Formula, Symmetry, Method, ρ [g/cm^3], Nearest-neighbor distance averaged over all atoms [Å], a-axis length [Å], Length of lattice vector b [Å], c [Å], Mean separation ⟨d⟩ between hafnium and its 6 closest neighbors [Å]
orthorhombic Hf3ZrNbC3N2, Imm2, r²SCAN, 10.87, 2.253, 3.250, 4.550, 16.20, 2.279